CuCo8 (001) surface (I4/mmm), 7.0 Å thick film / PBEsol / work function: 4.78 eV
ZnPt2Sc (110) surface (P4/mmm), 7.0 Å thick film / HSE06 / work function: 4.33 eV